PBEsol run on polar orthorhombic (Pca21) Hf0.5Zr0.5O2 with Lu on 12.5% of the cation sites and compensating vacancies on 3.12% of the O sites, stress-free, one quasi-random Hf14Zr14Lu4O62 cell, lowest unconstrained path found for polarization reversal in 32 formula units (remark: not checked against measurements) finished: polarization switching barrier = 24.8 meV per formula unit
vdW-DF2 run on atomic nitrogen adsorbed on the clean (111) facet of Rh, 1.01 adsorbates per nm² (remark: the same calculation in r2SCAN+rVV10 missed its lab check) finished: E_slab+ads − E_slab − E_ads,free = -5.16 eV, binding energy relative to ½ N2 (negative = more stable than ½ N2) = -0.04 eV
PBE0-D3(BJ) run on gaseous Co(iPrCp)2 (remark: a ground state's spin is unsure) finished: shortest Co-C distance, centre to ligand = 2.072 angstrom, longest Co-C bond length, centre to ligand = 2.134 angstrom, intrinsic atomic orbital (IAO) charge of the central Co atom = 0.92 e, q_Bader(Co), central atom = 0.74 e
r2SCAN + Landauer transport run on hcp Ru (11-21)[1-100] symmetrical tilt grain boundary containing F, sitting substitutionally on Ru positions, solute excess counted as 2.39 solute atoms per nm² (remark: this method missed its lab check on pure metals' clean boundaries; the solute changed the boundary's structure) finished: ΔγGB (specific resistance change from the clean GB) = 0.211 fΩ m², AR = 0.606 fΩ m², ⟨R⟩, average electron reflection probability = 48.7 %, Landauer conductance divided by cross-sectional area = 0.8035 ×10¹⁵ S/m²
RPBE at r2SCAN's lattice run on diamond cubic Si (Fd-3m), substitutional nitrogen atom neighboring a substitutional nitrogen atom (NSi–NSi), q = 0, point group D3d finished: average N–Si bond length (3 bonds) for the second of the defect's two N atoms (64-site supercell, single k-point) = 1.847 angstrom, average distance between one of the two defect N atoms and 3 neighboring Si atoms (64-site supercell, single k-point) = 1.847 angstrom
r²SCAN run on corundum (Al2O3), bromine at the oxygen position (BrO), total spin moment of 2 μB in the +3 charge state and 1 μB in the +2 charge state (remark: one charge is never the lowest (negative U); the spin is unsure; one charge would lose its carrier to a band; such energies were too low in their lab check) finished: vertical photoluminescence energy for electron capture at charge +3 = 6.20 eV, vertical excitation energy from the VBM to the defect level, initial charge state +3 = 0.95 eV
binary-encounter-Bethe (BEB) theory on Hartree-Fock orbitals with an ωB97M-V threshold run on gaseous Hf(NEt2)3, name: tris(diethylamido)hafnium (remark: not checked against measurements; Hartree-Fock's electronic state may differ from DFT's) finished: total electron-impact ionization cross section at 50 eV = 40.8 Å², total electron-impact ionization cross section at 70 eV = 43.3 Å², total electron-impact ionization cross section at 100 eV = 42.1 Å², total electron-impact ionization cross section at 200 eV = 33.4 Å², total electron-impact ionization cross section at 500 eV = 19.6 Å², total electron-impact ionization cross section at 1000 eV = 11.9 Å²
optB88-vdW on rev-vdW-DF2 geometries run on clean monoclinic HfO2(-111), ordered monolayer of the sulfonic acid C12H26O3S (R-SO3H → RSO3* + H*, R = dodecyl, H* on a surface anion) (remark: not checked against measurements; a small difference, which magnifies errors) finished: differential reaction energy per molecule from 2.29 to 4.58 molecules/nm² (negative = favorable) = -2.9 eV